Calculated properties

| crystal | symmetry | case | functional | electron affinity (EA) [eV] |
|---|---|---|---|---|
| AlGaB2P4 | No. 8 | (010) face, 8.7 Å thick film | BEEF-vdW | 4.8 |